Calculated properties

When the polar Pca2₁ phase of ZrO2 doped with N on 3.12% of anion sites and compensated by vacancies on 1.56% of O sites ((111) film at -2% biaxial strain, Zr32O61N2 cell, uniform polarization reversal with oxygen crossing the cation planes, through Pbcm) is calculated with r2SCAN+rVV10 (remark: not checked against measurements), the transition-state energy for polarization switching, relative to the initial polar state is 134.1 meV per formula unit, the energy of the switched state relative to the initial state, with the dopant sites unchanged is 19.0 meV per formula unit, the Psp (half the switching charge along c) is 66.8 μC cm⁻² and the out-of-plane spontaneous polarisation is 39.9 μC cm⁻².

We ran HSE06 on N on As's site next to Sn on Ga's site in zinc-blende GaAs (F-43m) (charge 0, spin 1/2, about C3v symmetry, nucleus: Ga with 4 As at 2.46 Å, 10.39 Å from the atom with the most spin, mean of 3 alike) (remark: the isotropic part lacks core polarization) and found that its A_iso(⁶⁹Ga) is 37.1 MHz and its ⁶⁹Ga anisotropic hyperfine parameter b (A∥ = a + 2b) is 1.23 MHz.

We ran transition-state theory on r2SCAN+rVV10 on a single Os adatom at a B step (with a triangular microfacet) of Os(0001) (remark: this method missed its lab check on barriers) and found that its terrace diffusion hop rate per path at 25 °C is 0.18 s⁻¹, its terrace diffusion hop rate per path at 100 °C is 86 s⁻¹, its terrace diffusion hop rate per path at 250 °C is 97000 s⁻¹ and its terrace diffusion hop rate per path at 400 °C is 4.8e+06 s⁻¹.

When a Si vacancy near the Si4O5N2/Si(001) interface (2.1 Å into the Si from interface 1, at a site bonded to 4 Si) is calculated with HSE06 (remark: one site in one model; shallow levels aren't counted; a nearby site is lower; a lower state of another sort isn't counted; a broken-symmetry spin state), the energetically favored charge state with EF at the VBM of silicon is 1 e and the q(EF = EC), Si is -1 e.

When gaseous WCp(NO) (name: (cyclopentadienyl)(nitrosyl)tungsten) is calculated with binary-encounter-Bethe (BEB) theory on G0W0 levels//ωB97X-D3(BJ) (remark: not checked against measurements; a ground state's spin is unsure; spin-contaminated), the total cross section for ionization by electron impact at 8 eV is 0.385 Å², the total cross section for ionization by electron impact at 10 eV is 1.67 Å², the total cross section for ionization by electron impact at 12 eV is 3.29 Å², the total cross section for ionization by electron impact at 15 eV is 5.72 Å², the total cross section for ionization by electron impact at 20 eV is 10.2 Å² and the total cross section for ionization by electron impact at 30 eV is 16.5 Å².

When the recoil ejection of MoS from the surface of initially bare Mo(100), then modified (added S: 7.6 per nm²) (kick along the outward normal to the group MoS as a whole with ligands that it shared with its neighbours, which has 9 Mo-Mo, 3 Mo-S and 4 S-Mo bonds to the surface and whose Mo lies 1.25 Å below the highest atom, 0.79 nm² cell at 0 K) is calculated with r2SCAN molecular dynamics (remark: this method missed its lab check on differences between elements' cohesive energies; it probably has to squeeze past another atom; the threshold for a recoil of one of its atoms alone could be quite different), the threshold recoil energy is 9.80 eV and the Eth(recoil)/E_removal(frozen atoms) is 1.07.

We ran LAK on r2SCAN geometries on a Ga atom (bonded to 4 O; 3.87 Å from the defect) at an O vacancy (charge +2; the missing O was bonded to 1 Ga and 2 Zn; nearest metals Zn at 1.9 Å, Ga at 2.2 Å, Zn at 2.6 Å, Ga at 3.2 Å and Ga at 3.9 Å) in a-GaZnO (Ga:Zn = 1:2) (remark: such values missed their lab check; a learned potential made the glass; includes a lasting rearrangement of the glass; the sign means little, as η is near 1) and found that its nuclear quadrupole coupling constant C_Q of ⁷¹Ga is 17.9 MHz.

We ran HSE06 on r2SCAN geometries on a Zn atom (bonded to 4 O; 2.63 Å from the defect) at interstitial H (charge +1; as a hydroxyl; nearest metals Zn at 2.5 Å, Ga at 2.5 Å, Ga at 2.6 Å, Zn at 2.6 Å and Ga at 2.7 Å) in amorphous In-Ga-Zn oxide (In:Ga:Zn = 1:4:1) (remark: such values missed their lab check; a learned potential made the glass) and found that its ⁶⁷Zn quadrupolar coupling constant C_Q is -24.0 MHz.

When diffusion of interstitial vanadium in hexagonal tungsten carbide (#187) is calculated with PBEsol on r2SCAN geometries (remark: not checked against measurements), the migration barrier within the (001) plane is 2.20 eV, the barrier to long-range 3D migration is 3.44 eV and the highest saddle-point energy along the V diffusion path relative to bulk V is 10.39 eV.

We ran r2SCAN on a boron-on-oxygen substitution in magnesium oxide (neutral, 3 unpaired electrons) and found that its diagonal element of the isotropic on-site force-constant matrix of B is 14.0 eV/Å².

We ran r2SCAN on HSE06 geometries on a substitutional tellurium impurity next to interstitial fluorine in silicon (charge 0, spin 1/2, about C3v symmetry, nucleus: Si with 4 Si at 2.35 to 2.36 Å, 5.79 Å from the atom with the most spin, mean of 6 alike) (remark: the cell is far too small for this state; sensitive to the k-mesh; the isotropic part lacks core polarization) and found that its isotropic hyperfine interaction with the ²⁹Si nucleus is -17.3 MHz and its ²⁹Si dipolar hyperfine coupling T (A∥ = a_iso + 2T) is -0.38 MHz.

When an m-HfO2 (001) slab in vacuum (P21/c, 6 cation layers) (2×1 cell, bare, doped with 1 Ta for Hf and 1 N for O per 53 Å² cell, dopants in the outermost cation layer) is calculated with r2SCAN+rVV10 (remark: not checked against measurements), the average effective coordination number of Ta is 5.1, the avg. bond length (Ta) is 1.985 Å, the average Bader charge of Ta is 2.82 e, the ⟨N_cat⟩ of N is 4, the avg. bond length (N) is 2.170 Å and the average Bader charge of N is -1.67 e.

We ran ωB97X-D3(BJ) on the protolytic cleavage of a ligand from TaI5 by (CH3)3CNH2 yielding Ta((CH3)3CNH)I4 and HI in the gas phase and found that its entropy of activation at 298 K with respect to the free reactants (singlet channel, 1 bar standard state) is -184.3 J/(mol K) and its vibrational zero-point component of Δ‡H on the singlet PES referenced to the separated reactants is -12.9 kJ mol⁻¹.

When the reaction HI* → H* + I* on Ir(111) precovered with 1.9 hfac per nm² (1.61 nm² cell, hfac: hexafluoroacetylacetonate) is calculated with RPBE//rev-vdW-DF2 (remark: any barrier to entering the layer is left out; the saddle is mainly another motion than the bond's breaking), the ETS relative to the gas-phase reactant is 0.16 eV.

When a niobium-on-hafnium substitution next to a silicon-on-hafnium substitution in monoclinic hafnia (#14) (net spin 1 μB at charge -2 and 2 μB at charge -3) is calculated with DD-r2SCAN (remark: may be a broken-symmetry spin state; the pair isn't bound at some charges), the mass-weighted displacement ΔQ between charge states -2 and -3 is 1.82 amu^½ Å and the max. atomic displacement, -2/-3 is 0.12 Å.

We ran rev-vdW-DF2 on scission of Ti(CH3)Cl3* into TiCl3* and CH3* on Si-terminated TiSi2 (111) in the C54 structure, precovered with 3.7 N(CH3)2 per nm² (1.36 nm² cell) (remark: the barrier may be far too high, as the path may not begin at the reactant's lowest pose) and found that its Ti–C distance in the transition state, breaking bond is 3.05 Å, its absolute value of the transition-state imaginary frequency, frozen slab is 61 cm⁻¹, its net QTAIM charge on the adsorbate in the transition state is -0.84 e and its ZPE correction to the forward barrier is 0.03 eV.

We ran HSE06 on r2SCAN geometries on an O atom (bonded to 2 Ga and 1 Zn; 3.19 Å from the defect) at an O vacancy holding one H (charge +1; as H on metal; the missing O was bonded to 2 Ga and 1 Zn; nearest metals Ga at 1.9 Å, Zn at 2.0 Å, Ga at 2.5 Å, Ga at 2.5 Å and Zn at 3.5 Å) in amorphous Ga-Zn oxide (Ga:Zn = 2:1) (remark: such values missed their lab check; a learned potential made the glass; includes a lasting rearrangement of the glass) and found that its NQCC C_Q for ¹⁷O is 4.41 MHz.

When a gold-on-nitrogen substitution in tetragonal Ta4N5 (#87) (the lowest of the inequivalent sites) is calculated with optB86b-vdW on r2SCAN geometries (remark: not checked against measurements), the E_sol(Au) vs. bulk Au and N2 is 5.15 eV.

When a boron-on-carbon substitution next to a gallium-on-silicon substitution in 4H-silicon carbide (4H polytype, charge -1, spin 1/2, on the hexagonal site of Si and the quasi-cubic site of C, about Cs symmetry, nucleus: Si with 3 C at 1.89 to 1.90 Å and 1 B at 1.91 Å, 1.91 Å from the atom with the most spin, mean of 2 alike) is calculated with PBEsol on HSE06 geometries (remark: the isotropic part lacks core polarization), the isotropic hyperfine interaction with the ²⁹Si nucleus is 11.8 MHz and the ²⁹Si dipolar hyperfine coupling T (A∥ = a_iso + 2T) is -2.09 MHz.

We ran PBEsol on cubic cadmium selenide (#216) (in tension along [111], other stresses relaxed) and found that its Cauchy stress at 15% tensile strain is 8.63 GPa, its Cauchy stress at 16.9% tensile strain is 8.96 GPa, its Cauchy stress at 17.5% tensile strain is 8.93 GPa, its Cauchy stress at 18.8% tensile strain is 8.67 GPa and its Cauchy stress at 20% tensile strain is 7.88 GPa.

When the gas-phase protolysis Ir(MeCp)(cod) + N2H4 → Ir(NH2NH)(cod) + MeCpH (MeCpH: 1-methylcyclopentadiene, cod: 1,5-cyclooctadiene) is calculated with transition-state theory with Eckart tunneling on r2SCAN-D4//ωB97X-D3(BJ) (remark: the same calculation in ωB97M-V missed its lab check on rates), the log10 rate constant (cm3 molecule-1 s-1, 100 °C, high-P limit) is -27.4, the log10 rate constant (cm3 molecule-1 s-1, 200 °C, high-P limit) is -24.7, the log10 rate constant (cm3 molecule-1 s-1, 300 °C, high-P limit) is -23.0 and the log10 rate constant (cm3 molecule-1 s-1, 400 °C, high-P limit) is -21.7.

When HCOOH adsorbed on Ru(10-15) precovered with 5.9 C2H5 per nm² (1.35 nm² cell) is calculated with r2SCAN+rVV10//rev-vdW-DF2 (remark: the same calculation in rev-vdW-DF2 missed its lab check on clean surfaces; the layer rearranges into a higher form than its reference, and a lower one may exist; the layer has a lower arrangement that the search missed; the search may have missed a lower arrangement of the layer), the ΔE_ads (negative for stable adsorption) is -0.68 eV.

We ran r2SCAN on a nitrogen-on-selenium substitution next to an oxygen-on-selenium substitution in 2H-tungsten diselenide (2H polytype, at the measured lattice, charge -1, C3v symmetry, local vibrational mode: the 3rd highest of 5, shared by the defect's N and O) and found that its harmonic wavenumber is 515 cm⁻¹, its harmonic vibrational frequency with the defect's ¹⁴N replaced by ¹⁵N is 508 cm⁻¹ and its harmonic vibrational frequency with ¹⁸O substituted for ¹⁶O at the defect O atom is 497 cm⁻¹.

When Pt on Zr's site in HfZrO4 (P-1) (an ordered alloy) is calculated with r2SCAN (remark: this charge state isn't settled), the Bader charge of the Pt atom in charge state +2 is 1.92 e.

When a molybdenum-on-aluminum substitution in aluminum nitride (net spin 1 μB at charge +2 and 2 μB at charge +1) is calculated with DD-r2SCAN (remark: such barriers missed their lab check, and real ones can be far lower), the hole capture barrier from Marcus theory (initial charge state +1) is 0.41 eV.

We ran r2SCAN+rVV10 on the reaction B-N + HCl → B-Cl + H-N of one molecule with one B-N bond in sp²-hybridized amorphous BN (at one 1.44 Å bond picked as typical, with the attacked B bonded to 3 N, and the leaving N to 3 B at angles of 110° and 119° to the bond) (remark: the glass is a bond-switching model; the highest of 2 saddles; a higher saddle may lie on the way) and found that its change in zero-point energy from the isolated gas molecule and empty glass to the transition state is 0.01 eV.

We ran r2SCAN with semicore states on a Zn atom (bonded to 5 O at 1.94 to 2.22 Å) in amorphous 2:1:3 indium-gallium-zinc oxide (defect-free, quenched sample 5) (remark: such values missed their lab check; a learned potential made the glass) and found that its ⁶⁷Zn quadrupolar coupling constant C_Q is -23.9 MHz.

We ran harmonic transition-state theory on optB88-vdW//rev-vdW-DF2 on CCCHC(C)O(ads) → CHCC(ads) + CCO(ads) on η2-phase CuAl(001), Al/Cu-terminated, Miller indices referred to axes b < c < a (remark: the same calculation in rev-vdW-DF2 missed its lab check on barriers; a much lower path may exist) and found that its log10 of the backward rate constant in site⁻¹ s⁻¹ at 300 °C and unit coverages is 6.5.

We ran B3LYP-D4/C-PCM with no outer waters on [Ru(C6H4O2)3]3- (solvent: water) (octahedral, doublet, ligand bound by 6 phenolic O; ligand, in any protonation state: catecholate) and found that its ZPE correction is 680.6 kJ mol⁻¹ and its CN_Ru is 6.

When the aqueous conversion of [Hf(C6H4O2)2(H2O)3] (pentagonal bipyramidal, singlet, ligand bound by 4 phenolic O) to [Hf(C6H4O2)2(H2O)4] (square antiprismatic, singlet, ligand bound by 4 phenolic O) (balanced by liquid water; ligand, in any protonation state: catecholate) is calculated with ωB97M-V/SMD//B3LYP-D4 with 12 explicit outer waters and a learned potential's vibrations (remark: not checked against measurements; unsure by about 10 kJ/mol), the standard free energy change ΔG° at 25 °C is 17.0 kJ mol⁻¹.

When vacancy-assisted chromium migration in hexagonal zirconium (#194) (on Zr's site, paired with a vacancy of Zr) is calculated with r2SCAN, the magnetic moment of Cr at the transition state is 3.86 Bohr magnetons, the saddle-point relaxation volume is -14.4 Å^3 and the nearest chromium-zirconium distance at the transition state is 2.68 Å.

We ran r2SCAN on (11-20) cleavage of hexagonal hafnium (#194) (cut between atomic planes 1.60 Å apart) (remark: r2SCAN probably overstates the clean faces' magnetism) and found that its traction at a rigid opening displacement of 1.4 Å is 17.3 GPa, its traction at a rigid opening displacement of 1.9 Å is 12.2 GPa, its traction at a rigid opening displacement of 2.6 Å is 6.53 GPa and its traction at a rigid opening displacement of 3.6 Å is 2.41 GPa.